DFT results

- amorphous ZrO2–LuTi interface: r2SCAN (remark: a learned potential made the glass) work function of the separated electrode 3.24 eV, unrelaxed work of separation 4.47 J/m²
- amorphous Al2O3–Be interface: r2SCAN (remark: a learned potential made the glass) work function of the separated electrode 4.17 eV, unrelaxed work of separation 2.41 J/m²
- amorphous ZrO2–AuGa interface: r2SCAN (remark: a learned potential made the glass) work function of the separated electrode 4.34 eV, unrelaxed work of separation 1.04 J/m²
- amorphous ZrO2–Ti3Ir interface: r2SCAN (remark: a learned potential made the glass) work function of the separated electrode 3.61 eV, unrelaxed work of separation 4.51 J/m²
- amorphous HfSiO4–Ga interface: r2SCAN (remark: a learned potential made the glass) work function of the separated electrode 4.22 eV, unrelaxed work of separation 0.398 J/m²
- amorphous Al2O3–TiSi3 interface: r2SCAN (remark: a learned potential made the glass) work function of the separated electrode 4.48 eV, unrelaxed work of separation 1.37 J/m²
- amorphous HfO2–Mg3Ta interface: r2SCAN (remark: a learned potential made the glass) work function of the separated electrode 3.43 eV
- amorphous Al2O3–Nb3Si interface: r2SCAN (remark: a learned potential made the glass) work function of the separated electrode 3.75 eV, unrelaxed work of separation 1.81 J/m²
- Ru3Ir on amorphous HfO2: r2SCAN (remark: a learned potential made the glass) work function of the separated electrode 4.55 eV, unrelaxed work of separation 2.12 J/m²
- amorphous ZrO2–NbZr interface: r2SCAN (remark: a learned potential made the glass) work function of the separated electrode 3.51 eV, unrelaxed work of separation 4.07 J/m²
- amorphous ZrO2–Mo3Ti interface: r2SCAN (remark: a learned potential made the glass) work function of the separated electrode 3.91 eV, unrelaxed work of separation 3.33 J/m²
- LaTi on amorphous HfO2: r2SCAN (remark: a learned potential made the glass) work function of the separated electrode 2.77 eV, unrelaxed work of separation 3.18 J/m²